Simulation summary

compound	symmetry	system	functional	remark	energy of formation [eV]
hexagonal YTlSeTe	P-6m2, hexagonal	neutral selenium-site vacancy (V(Se)), pure-element reservoirs, 32-atom supercell	r2SCAN+SOC	doubtful: it includes the strain energy of another functional's geometry	4.3
orthorhombic Pt6Cu5As	Immm, orthorhombic	neutral platinum-site vacancy (V(Pt)) (next to 1 As, 7 Cu and 4 Pt), pure-element reservoirs, 36-atom supercell	r²SCAN	-	1.4
Sc6Ga2O	Fm-3m	neutral Sc-on-Ga antisite, 36-atom cell, from the pure elements	vdW-DF3-opt2	doubtful: it includes the strain energy of another functional's geometry	2.0
trigonal NbCoTe2	P3m1, trigonal	neutral tellurium-site vacancy (V(Te)) (4-fold site), pure-element reservoirs, 36-atom supercell	HSE06	doubtful: it includes the strain energy of another functional's geometry	2.6
trigonal Zr3CuAl3Si2	P31m, trigonal	neutral zirconium-on-copper antisite (Zr(Cu)), pure-element reservoirs, 54-atom supercell	r²SCAN	-	3.5
Rh5Sn7	I4mm	neutral Rh vacancy (10-fold site), 36-atom cell, Sn-rich	PET-OMAD-S (machine-learned potential)	-	0.4
tetragonal Ru4Ir5	I4/mmm, tetragonal	neutral iridium-site vacancy (V(Ir)) (next to 6 Ir and 6 Ru), Ru-rich limit, 27-atom supercell	PBEsol	doubtful	2.8
triclinic TiMo3Se7Te	P1, triclinic	neutral molybdenum-on-selenium antisite (Mo(Se)) (site 2 of 7), pure-element reservoirs, 24-atom supercell	HSE06	doubtful: it includes the strain energy of another functional's geometry	3.8
rhombohedral Ga8P5Sb3	R3, rhombohedral	neutral phosphorus-on-gallium antisite (P(Ga)) (next to 2 P and 2 Sb), pure-element reservoirs, 32-atom supercell	optPBE-vdW	doubtful: it includes the strain energy of another functional's geometry	1.5
tetragonal La10Sn4O3	I4/mmm, tetragonal	neutral interstitial lanthanum (La(i)), pure-element reservoirs, 34-atom supercell	PBEsol	-	0.3
tetragonal Rh4Ni	I4/m, tetragonal	neutral rhodium-site vacancy (V(Rh)), Rh-rich limit, 30-atom supercell	r²SCAN	-	1.8
cubic Cs2GeBr6	Fm-3m, cubic	neutral bromine-on-germanium antisite (Br(Ge)), pure-element reservoirs, 36-atom supercell	MACE-MPA-0 (machine-learned potential)	-	3.5
GaAlPAs	P3m1	neutral Al-on-P antisite, 36-atom cell, from the pure elements	PBEsol	doubtful	3.8
rhombohedral K4CdBr6	R-3c, rhombohedral	neutral cadmium-site vacancy (V(Cd)), pure-element reservoirs, 44-atom supercell	r²SCAN	-	5.3
Ti2IrPtCu2Al2	P-4m2	neutral Pt vacancy, 32-atom cell, from the pure elements	SOGGA11	doubtful: it includes the strain energy of another functional's geometry	3.0
tetragonal ZrCr2Al4	I4/mmm, tetragonal	neutral chromium-on-aluminum antisite (Cr(Al)), pure-element reservoirs, 28-atom supercell	PET-OMat-S (machine-learned potential)	-	1.0
In6PAs5	R3	neutral As-on-P antisite, 48-atom cell, from the pure elements	r2SCAN+D4	doubtful: it includes the strain energy of another functional's geometry	0.0
tetragonal Ti2VO6	P42/mnm, tetragonal	neutral vanadium-site vacancy (v(V)), pure-element reservoirs, 36-atom supercell	PBEsol	-	7.5
rhombohedral HfSnS2	R-3m, rhombohedral	neutral hafnium-site vacancy (V(Hf)), pure-element reservoirs, 36-atom supercell	HSE06	doubtful: it includes the strain energy of another functional's geometry	3.2
Sc2TiGa9	P4/mmm	neutral Ti-on-Ga antisite (site 3 of 4), 24-atom cell, from the pure elements	BEEF-vdW	doubtful: it includes the strain energy of another functional's geometry	0.3
Y6ScAlN8	P2/m	neutral Y vacancy (site 3 of 4), 32-atom cell, from the pure elements	r2SCAN+D3(BJ)-ATM	-	9.2
cubic HfAg3S4	P-43m, cubic	neutral silver-on-hafnium antisite (Ag(Hf)), pure-element reservoirs, 32-atom supercell	PBEsol	-	6.4
tetragonal TaPt	P4/nmm, tetragonal	neutral platinum-on-tantalum antisite (Pt(Ta)), Pt-rich limit, 32-atom supercell	r2SCAN+SOC	doubtful: it includes the strain energy of another functional's geometry	0.2
trigonal Ni3Au2CuSn6	P-31m, trigonal	neutral interstitial gold (Au(i)), pure-element reservoirs, 36-atom supercell	r2SCAN+rVV10	-	0.1
monoclinic Ga3Al2P3Sb2	Cm, monoclinic	neutral copper at an interstitial site (Cu(i)), pure-element reservoirs, 30-atom supercell	mBEEF	doubtful: it includes the strain energy of another functional's geometry	1.9
tetragonal Mn3Pd4Zn	I4/mmm, tetragonal	neutral manganese-site vacancy (V(Mn)) (next to 4 Mn and 8 Pd), pure-element reservoirs, 32-atom supercell	N12	doubtful: it includes the strain energy of another functional's geometry	1.5
trigonal In2Al4P5Sb	P3m1, trigonal	neutral phosphorus-on-indium antisite (P(In)) (next to 4 P), pure-element reservoirs, 36-atom supercell	HSE06	doubtful: it includes the strain energy of another functional's geometry	2.6
hexagonal Sc4InGaN2	P-6m2, hexagonal	neutral interstitial nitrogen (N(i)), pure-element reservoirs, 32-atom supercell	r²SCAN	-	-0.9
La2AsTe	R-3m	neutral Te-on-As antisite, 28-atom cell, from the pure elements	PBEsol	-	0.0
InGeI3	Cmcm	neutral I vacancy (site 2 of 2), 30-atom cell, from the pure elements	r²SCAN	doubtful	2.5
monoclinic Y4ScSe7	Cm, monoclinic	neutral scandium-on-yttrium antisite (Sc(Y)) (site 3 of 4), pure-element reservoirs, 36-atom supercell	LDA	doubtful: it includes the strain energy of another functional's geometry	1.0
hexagonal Ti2RuAl3	P63/mmc, hexagonal	neutral aluminum-site vacancy (V(Al)), pure-element reservoirs, 36-atom supercell	rev-vdW-DF2	doubtful: it includes the strain energy of another functional's geometry	2.1